Simulation summary

| Formula | Symmetry | Case | Functional | Remark | Result |
|---|---|---|---|---|---|
| Al2LaO6Y | P4/mmm | superlattice period 2 + 2 | PBEsol | - | hole mass (harmonic mean over directions) 1.507 m_e; median energy of the optical transitions 8.467 eV |
| Cd4HgMgSe4Te2 | Pmn21 | superlattice period 2 + 2 | MS2 | - | hole mass (harmonic mean over directions) 0.203 m_e |
| AsB2P | P-4m2 | superlattice period 4 + 4 | r²SCAN | - | hole mass (harmonic mean over directions) 0.264 m_e; median energy of the optical transitions 6.230 eV |
| K4Sn2Ge2As2SbP | Pm | 2 + 2 superlattice | PBEsol | doubtful: the gap is so narrow that the bands may be inverted | hole mass (harmonic mean over directions) 0.388 m_e |